Calculations on Ni3O8 (R-3, #148) with DFT-r2SCAN yield a density of 5.02 g/cm³, a cohesive energy of 3.89 eV/atom and a states at Fermi level of 0.30 per eV per atom.

With DFT-r2SCAN, we obtain for AsCs6Rb (C2/c, #15) a density of 2.00 g/cm³, an energy above competing phases of 26 meV/atom, a cohesive energy of 1.16 eV/atom and a states at Fermi level of 0.64 per eV per atom.

With DFT-r2SCAN, we obtain for Mg2Co2In (P4/mbm) a density of 5.55 g/cm³, an energy above competing phases of 159 meV/atom and a cohesive energy of 2.96 eV/atom.

In the lab, Sr3Al2As4 (C2/c) shows a density of 4.259 g/cm³ (monoclinic, 200 K, from X-ray cell). With DFT-r2SCAN, we obtain for Sr3Al2As4 (C2/c) a density of 4.21 g/cm³, an energy above competing phases of -39 meV/atom and a cohesive energy of 3.84 eV/atom.

Calculations on Ta2Te (P4/nmm) with r2SCAN+rVV10 yield a density of 12.58 g/cm³, an energy above competing phases of 2 meV/atom, a cohesive energy of 6.65 eV/atom and a states at Fermi level of 0.82 per eV per atom.

With DFT-r2SCAN, we obtain for CaHgSr3 (Cm, #8) a density of 3.77 g/cm³, an energy above competing phases of 5 meV/atom, a cohesive energy of 1.84 eV/atom and a states at Fermi level of 0.73 per eV per atom.

With r2SCAN+rVV10, we obtain for ordered In0.75Al0.25P (P-43m, #215) a density of 4.27 g/cm³, an energy above competing phases of 9 meV/atom and a cohesive energy of 3.67 eV/atom.

Calculations on AsSe2 (P2_1, #4) with r2SCAN+rVV10 yield a density of 5.03 g/cm³, an energy above competing phases of 21 meV/atom and a cohesive energy of 2.91 eV/atom.

With r2SCAN+rVV10, we obtain for Ag2HfTe3 (C2/m) a density of 7.82 g/cm³, an energy above competing phases of 23 meV/atom and a cohesive energy of 3.93 eV/atom.

With DFT-PBEsol, we obtain for Hf6N5 (C2/m, #12) a density of 13.88 g/cm³, an energy above competing phases of 4 meV/atom and a states at Fermi level of 0.35 per eV per atom.

With rev-vdW-DF2, we obtain for Cu2Zn (P-3m1, #164) a density of 8.54 g/cm³, an energy above competing phases of 46 meV/atom and a states at Fermi level of 0.27 per eV per atom.

With r2SCAN+rVV10, we obtain for RbLaSe4 (P4/nbm) a density of 5.00 g/cm³, an energy above competing phases of 7 meV/atom and a cohesive energy of 4.06 eV/atom.